compound	system	theory	remark	shortest O–Hf bond length [Å]	longest O-Hf bond distance [Å]	O–Hf bond length to the adsorbate [Å]
bare monoclinic HfO2(-111)	surface O atom (bonded to 2 Hf, and to Hf of the adsorbate; level with the adsorbate-free surface's top heavy atom) beside the adsorbed product of the step HfCp(NMe2)3 → Hf(C5H5)(NMe2)2* + NMe2*, coverage 0.76 per nm²	r²SCAN+rVV10	the product may have lower forms	2.07	2.15	2.00